DFT results

[MACE-MPA-0 (machine-learned potential)] CaMgHfGe2 (No. 65): lowest zone-centre optic mode frequency (negative when imaginary) = 61.13 cm⁻¹